Computed values

- 4H-silicon carbide, Cl<sub>C</sub>–Ti<sub>Si</sub> complex, 4H polytype, charge 0, spin 1/2, on the quasi-cubic site of C and the quasi-cubic site of Si, about Cs symmetry, nucleus: Ti with 4 C at 1.96 to 2.39 Å, 1 Cl at 2.41 Å and 1 Si at 2.64 Å, part of the defect and with the most spin: DFT-HSE06 (remark: the ground state is unsure) Voronoi spin population of the atom 0.767 electrons, net s-electron spin within the atom's projector augmented-wave sphere 0.006 electrons, p contribution to the site's PAW-sphere spin magnetisation 0.004 electrons, d-projected spin magnetization within the atom's PAW sphere 0.707 electrons
- β-silicon nitride, Ir<sub>i</sub> center, charge +2, spin 1/2, about Ci symmetry, nucleus: Ir with 6 N at 2.26 to 2.54 Å, part of the defect and with the most spin: DFT-HSE06 Voronoi spin population of the atom 0.741 electrons, net s-electron spin within the atom's projector augmented-wave sphere 0.108 electrons, p contribution to the site's PAW-sphere spin magnetisation 0.003 electrons, d-projected spin magnetization within the atom's PAW sphere 0.708 electrons